a Si dangling bond (backed by two O and one Si) with added O near the interface of SiO2 on Si(001) (model 2), 0.9 Å into the amorphous SiO2 from interface 1; hybrid DFT (HSE06) (remark: one site in one model; shallow levels aren't counted; a lower structure may be missing; the passivant also bonds to other atoms); stable charge state q for E_F = E_V (Si) 1 e; stable charge state at the Si CBM -1 e